DFT results

the Hf-Fe-Mg compound HfFeMg₄ in F-43m, No. 216 was studied in DFT-PBEsol (remark: not the ground state), where its mass density equals 4.740 g cm⁻³, its average nearest-neighbor distance equals 2.892 angstrom, its lattice parameter a equals 7.745 angstrom and its mean Mg-site bond distance (CN = 6) equals 2.738 angstrom.